Calculated properties

- bare Ru(0001), RuO4 adsorbed on a full inhibitor layer of trichloro(propyl)silane (bound by Si(nPr)Cl3 → SiC3H7Cl* + 2 Cl*; 1.3 per nm²), 1.57 nm² cell: r2SCAN+rVV10 (remark: not checked against measurements) adsorption energy of the intact molecule, negative when bound -4.70 eV
- clean TiN (100) facet, SiH2I2 adsorbed on a full inhibitor layer of aniline (bound by aniline → C6H6N* + ½ H2; 4.5 per nm²), less one molecule per cell,, 1.78 nm² cell: r2SCAN+rVV10 (remark: not checked against measurements) adsorption energy of the intact molecule, negative when bound -0.77 eV
- a-SiO$_{2}$ slab with 4.1 surface OH per nm², tetraisopropoxohafnium adsorbed on a full inhibitor layer of bis(dimethylamino)dimethylsilane (bound by SiMe2(NMe2)2 + H* → SiC4H12N* + C2H7N; 2.1 per nm²), 1.45 nm² cell: HSE06-D3(BJ)//r2SCAN+rVV10 (remark: not checked against measurements; one patch of a glass that a learned potential made; the slab has a lower form) adsorption energy of the intact molecule, negative when bound -1.01 eV
- clean W(110), Mo(C6H6)2 adsorbed on a full inhibitor layer of bis(dimethylamino)dimethylsilane (bound by SiMe2(NMe2)2 → SiC4H12N* + C2H6N*; 1.3 per nm²), less one molecule per cell,, 1.48 nm² cell: r2SCAN+rVV10 (remark: not checked against measurements; a structure isn't fully relaxed) adsorption energy of the intact molecule, negative when bound -4.17 eV
- amorphous Si$_{3}$N$_{4}$ surface with 4.3 NH$_{2}$ nm⁻² and 4.3 NH nm⁻², tetrakis(dimethylamido)hafnium adsorbed on a full inhibitor layer of 1,2,4-triazole (bound by triazole + NH2* → C2H2N3* + NH3; 3.4 per nm²), less one molecule per cell,, 1.16 nm² cell: HSE06-D3(BJ)//r2SCAN+rVV10 (remark: not checked against measurements; one patch of a glass that a learned potential made; the slab has a lower form) adsorption energy of the intact molecule, negative when bound -1.17 eV
- a-Al$_{2}$O$_{3}$ slab with 7.2 surface OH per nm², GaCl3 adsorbed, 1.11 nm² cell: r2SCAN+rVV10 (remark: not checked against measurements; includes a surface proton's move; one patch of a glass that a learned potential made; the slab has a lower form) adsorption energy of the intact molecule, negative when bound -2.25 eV
- bare Mo(110), H2O adsorbed on a full inhibitor layer of 3-hexyne (bound by hexyne → C6H9* + ½ H2; 3.3 per nm²), 1.54 nm² cell: RPBE//r2SCAN+rVV10 (remark: r2SCAN+rVV10 missed its lab check on layers' densities and losses) adsorption energy of the intact molecule, negative when bound 0.20 eV